## bare (111)-oriented copper surface, ordered monolayer of the phosphonic acid C8H19O3P (R-PO(OH)2 → RPO3H* + ½ H2, R = octyl), 4.55 molecules/nm², 1 per cell
rev-vdW-DF2 results
remark: this kind of calculation missed its lab check; such changes were mostly too negative
work-function modification Δϕ due to the coating: -1.15 eV